Calculations on an O atom (neighbours Ga at 1.85 Å (which has 4 O), Ga at 1.93 Å (5 O), Zn at 2.12 Å (4 O), In at 2.25 Å (6 O); 3.6 Å from the defect) at an O vacancy (charge 0; the missing O was bonded to 2 In and 1 Ga; nearest metals In at 1.7 Å, In at 1.8 Å, Ga at 2.2 Å, Ga at 2.9 Å and In at 3.4 Å) in low-density non-crystalline InGaZnO4 (mass density 5.24 g/cm³) (1 eV broadening, energies calibrated against the measured ZnO peak) with LAK with a full core hole on r2SCAN geometries (remark: such values missed their lab check; a learned potential made the glass) yield an O K-edge absorption threshold (taken at a cross-section of 0.25 Mb) of 532.19 eV, an absorption-weighted mean photon energy ⟨E⟩ at the O K edge from 528 to 548 eV of 538.78 eV, an oxygen K-edge absorption peak energy (1st of 3 peaks) of 533.8 eV, an absorption peak position E_peak at the O K edge (peak 2 of 3) of 537.9 eV and an oxygen K-edge NEXAFS peak position (3rd peak out of 3) of 540.6 eV.

Calculations on an O atom (neighbours Ga at 1.82 Å (which has 4 O), In at 2.15 Å (6 O), In at 2.35 Å (6 O), In at 2.52 Å (7 O)) in amorphous In-Ga-Zn oxide (In:Ga:Zn = 3:2:1) (defect-free, quenched sample 4, 1 eV broadening, energy scale calibrated to ZnO's measured peak) with r2SCAN with half a core hole (remark: such values missed their lab check; a learned potential made the glass) yield an O K-edge absorption threshold (taken at a cross-section of 0.25 Mb) of 531.80 eV, an absorption-weighted mean photon energy ⟨E⟩ at the O K edge from 528 to 548 eV of 538.53 eV, an oxygen K-edge absorption peak energy (1st of 3 peaks) of 535.1 eV, an absorption peak position E_peak at the O K edge (peak 2 of 3) of 538.2 eV and an oxygen K-edge NEXAFS peak position (3rd peak out of 3) of 542.1 eV.

Calculations on an O atom (neighbours Ga at 1.86 Å (which has 4 O), Ga at 2.04 Å (5 O), Zn at 2.14 Å (5 O), In at 2.41 Å (6 O); 2.33 Å from the defect) at an O vacancy (charge +2; the missing O was bonded to 2 Ga and 1 Zn; nearest metals Ga at 2.0 Å, Zn at 2.2 Å, Ga at 2.2 Å, Ga at 2.9 Å and Ga at 2.9 Å) in In-Ga-Zn oxide (amorphous, 1:3:2 metal atomic ratio) (1 eV broadening, energies calibrated against the measured ZnO peak) with r2SCAN with a full core hole (remark: such values missed their lab check; a learned potential made the glass) yield an O K-edge absorption threshold (taken at a cross-section of 0.25 Mb) of 532.34 eV, an absorption-weighted mean photon energy ⟨E⟩ at the O K edge from 528 to 548 eV of 538.11 eV, an oxygen K-edge absorption peak energy (1st of 2 peaks) of 534.2 eV and an absorption peak position E_peak at the O K edge (peak 2 of 2) of 538.5 eV.

Calculations on an O atom (neighbours Ga at 1.89 Å (which has 4 O), Ga at 1.90 Å (4 O), Ga at 1.96 Å (4 O)) in amorphous Ga-Zn mixed oxide with a molar Ga-to-Zn ratio of 5:1 (quenched, defect-free, sample ID 4, 1 eV broadening applied, energy calibrant: measured ZnO peak) with r2SCAN with a full core hole (remark: such values missed their lab check; a learned potential made the glass) yield an O K-edge absorption threshold (taken at a cross-section of 0.25 Mb) of 532.94 eV, an absorption-weighted mean photon energy ⟨E⟩ at the O K edge from 528 to 548 eV of 538.61 eV, an oxygen K-edge absorption peak energy (1st of 2 peaks) of 534.4 eV and an absorption peak position E_peak at the O K edge (peak 2 of 2) of 539.7 eV.

Calculations on an O atom (neighbours Zn at 1.94 Å (which has 4 O), Zn at 1.98 Å (4 O), Zn at 2.01 Å (4 O), Zn at 2.17 Å (5 O); 2.06 Å from the defect) at an O vacancy (charge +2; the missing O was bonded to 4 Zn; nearest metals Zn at 1.9 Å, Zn at 2.0 Å, Zn at 2.2 Å, Zn at 2.5 Å and Zn at 3.4 Å) in In-Ga-Zn oxide (amorphous, 1:1:4 metal atomic ratio) (1 eV broadening, energies calibrated against the measured ZnO peak) with LAK with a full core hole on r2SCAN geometries (remark: such values missed their lab check; a learned potential made the glass; includes a lasting rearrangement of the glass) yield an O K-edge absorption threshold (taken at a cross-section of 0.25 Mb) of 531.44 eV, an absorption-weighted mean photon energy ⟨E⟩ at the O K edge from 528 to 548 eV of 538.60 eV, an oxygen K-edge absorption peak energy (1st of 2 peaks) of 535.2 eV and an absorption peak position E_peak at the O K edge (peak 2 of 2) of 543.7 eV.

Calculations on an O atom (neighbours Ga at 1.82 Å (which has 5 O), Ga at 1.86 Å (5 O), In at 2.07 Å (5 O); 3.01 Å from the defect) at an O vacancy (charge 0; the missing O was bonded to 1 In and 2 Ga; nearest metals Ga at 1.6 Å, Ga at 1.6 Å, In at 2.3 Å, Ga at 3.5 Å and Ga at 3.8 Å) in In-Ga-Zn oxide (amorphous, 2:3:1 metal atomic ratio) (1 eV broadening, energies calibrated against the measured ZnO peak) with LAK with a full core hole on r2SCAN geometries (remark: such values missed their lab check; a learned potential made the glass) yield an O K-edge absorption threshold (taken at a cross-section of 0.25 Mb) of 531.53 eV, an absorption-weighted mean photon energy ⟨E⟩ at the O K edge from 528 to 548 eV of 539.25 eV, an oxygen K-edge absorption peak energy (1st of 4 peaks) of 534.2 eV, an absorption peak position E_peak at the O K edge (peak 2 of 4) of 536.6 eV, an oxygen K-edge NEXAFS peak position (3rd peak out of 4) of 539.5 eV and an energy of the 4th of 4 peaks in the oxygen K-edge X-ray absorption spectrum of 541.7 eV.

Calculations on an O atom (neighbours In at 2.04 Å (which has 4 O), In at 2.12 Å (5 O), In at 2.15 Å (5 O); 2.58 Å from the defect) at an O vacancy (charge +2; the missing O was bonded to 3 In; nearest metals In at 2.4 Å, In at 2.5 Å, In at 3.0 Å, Zn at 3.1 Å and In at 3.2 Å) in In-Ga-Zn oxide (amorphous, 3:1:1 metal atomic ratio) (1 eV broadening, energies calibrated against the measured ZnO peak) with r2SCAN with half a core hole (remark: such values missed their lab check; a learned potential made the glass) yield an O K-edge absorption threshold (taken at a cross-section of 0.25 Mb) of 531.17 eV, an absorption-weighted mean photon energy ⟨E⟩ at the O K edge from 528 to 548 eV of 538.29 eV, an oxygen K-edge absorption peak energy (1st of 2 peaks) of 532.7 eV and an absorption peak position E_peak at the O K edge (peak 2 of 2) of 536.7 eV.

With r2SCAN with half a core hole, we obtain for an O atom (neighbours Ga at 1.86 Å (which has 4 O), Ga at 1.87 Å (5 O), In at 2.05 Å (5 O); 3.35 Å from the defect) at an O vacancy (charge 0; the missing O was bonded to 1 In and 2 Ga; nearest metals Ga at 1.3 Å, Ga at 1.4 Å, In at 2.6 Å, Ga at 3.3 Å and In at 3.7 Å) in amorphous In-Ga mixed oxide with a molar In-to-Ga ratio of 1:5 (1 eV broadening, energies calibrated against the measured ZnO peak) (remark: such values missed their lab check; a learned potential made the glass) an O K-edge absorption threshold (taken at a cross-section of 0.25 Mb) of 532.34 eV, an absorption-weighted mean photon energy ⟨E⟩ at the O K edge from 528 to 548 eV of 539.30 eV, an oxygen K-edge absorption peak energy (1st of 2 peaks) of 534.8 eV and an absorption peak position E_peak at the O K edge (peak 2 of 2) of 539.6 eV.

Calculations on an O atom (neighbours Ga at 1.79 Å (which has 4 O), Ga at 1.88 Å (4 O), Zn at 1.94 Å (4 O)) in amorphous Ga-Zn mixed oxide with a molar Ga-to-Zn ratio of 2:1 (quenched, defect-free, sample ID 8, 1 eV broadening applied, energy calibrant: measured ZnO peak) with LAK with a full core hole on r2SCAN geometries (remark: such values missed their lab check; a learned potential made the glass) yield an O K-edge absorption threshold (taken at a cross-section of 0.25 Mb) of 532.62 eV, an absorption-weighted mean photon energy ⟨E⟩ at the O K edge from 528 to 548 eV of 538.59 eV, an oxygen K-edge absorption peak energy (1st of 2 peaks) of 535.8 eV and an absorption peak position E_peak at the O K edge (peak 2 of 2) of 544.0 eV.

Calculations on an O atom (of a hydroxyl; neighbours Zn at 1.91 Å (which has 4 O), Zn at 1.96 Å (4 O); H at 0.984 Å; 0.98 Å from the defect) at interstitial H (charge +1; as a hydroxyl; nearest metals Zn at 2.3 Å, Zn at 2.4 Å, Ga at 2.5 Å, Zn at 2.8 Å and Zn at 3.0 Å) in amorphous Ga-Zn mixed oxide with a molar Ga-to-Zn ratio of 1:2 (1 eV broadening, energies calibrated against the measured ZnO peak) with r2SCAN with half a core hole (remark: such values missed their lab check; a learned potential made the glass) yield an O K-edge absorption threshold (taken at a cross-section of 0.25 Mb) of 533.64 eV, an absorption-weighted mean photon energy ⟨E⟩ at the O K edge from 528 to 548 eV of 540.29 eV, an oxygen K-edge absorption peak energy (1st of 2 peaks) of 537.1 eV and an absorption peak position E_peak at the O K edge (peak 2 of 2) of 540.9 eV.

Calculations on an O atom (neighbours Zn at 1.95 Å (which has 4 O), In at 2.10 Å (5 O), In at 2.20 Å (5 O), In at 2.37 Å (6 O); 1.8 Å from the defect) at an O vacancy (charge +2; the missing O was bonded to 2 In and 2 Zn; nearest metals Zn at 1.8 Å, Zn at 2.0 Å, In at 2.4 Å, In at 2.4 Å and Ga at 3.1 Å) in In-Ga-Zn oxide (amorphous, 5:1:3 metal atomic ratio) (1 eV broadening, energies calibrated against the measured ZnO peak) with r2SCAN with a full core hole (remark: such values missed their lab check; a learned potential made the glass; includes a lasting rearrangement of the glass) yield an O K-edge absorption threshold (taken at a cross-section of 0.25 Mb) of 531.49 eV, an absorption-weighted mean photon energy ⟨E⟩ at the O K edge from 528 to 548 eV of 538.37 eV, an oxygen K-edge absorption peak energy (1st of 3 peaks) of 532.8 eV, an absorption peak position E_peak at the O K edge (peak 2 of 3) of 538.0 eV and an oxygen K-edge NEXAFS peak position (3rd peak out of 3) of 545.6 eV.

With r2SCAN with a full core hole, we obtain for an O atom (neighbours Ga at 1.89 Å (which has 5 O), Ga at 1.91 Å (5 O), Zn at 2.09 Å (4 O), Zn at 2.32 Å (5 O); 3.71 Å from the defect) at an O vacancy (charge +2; the missing O was bonded to 1 Ga and 3 Zn; nearest metals Ga at 2.1 Å, Zn at 2.7 Å, Zn at 2.8 Å, Zn at 2.9 Å and Ga at 3.2 Å) in amorphous Ga-Zn mixed oxide with a molar Ga-to-Zn ratio of 1:1 (1 eV broadening, energies calibrated against the measured ZnO peak) (remark: such values missed their lab check; a learned potential made the glass; includes a lasting rearrangement of the glass) an O K-edge absorption threshold (taken at a cross-section of 0.25 Mb) of 532.40 eV, an absorption-weighted mean photon energy ⟨E⟩ at the O K edge from 528 to 548 eV of 538.47 eV, an oxygen K-edge absorption peak energy (1st of 2 peaks) of 534.7 eV and an absorption peak position E_peak at the O K edge (peak 2 of 2) of 539.9 eV.